Computed values

When a single Hf atom adsorbed on Cu(110) is calculated with r2SCAN+rVV10 (remark: the adatom is metastable, as it's lower once it enters or rearranges the surface; the adatom is partly embedded, or the surface buckles under it), the energy change on exchange with a surface atom is -0.663 eV.